Calculated properties

Crystal; System; Method; Remark; Transition-state Rh–C bond length for the bond being broken [angstrom]; C-O bond length in the transition state (forming bond) [angstrom]; Imaginary frequency of the transition state (magnitude, rigid slab) [cm⁻¹]; net Bader charge of the adsorbate at the transition state [e]; Change in forward activation energy on including zero-point energy [eV]
reaction RhCp(CO)2* + O* → Rh(CO)2* + cyclo[CH(O)CHCHCHCH]* on Rh(111) precovered with 5.1 O per nm²; 1.57 nm² cell; rev-vdW-DF2; "the barrier may be too low, as DFT didn't follow the whole path; DFT didn't follow the whole path"; 2.63; 1.44; 68; -0.32; -0.05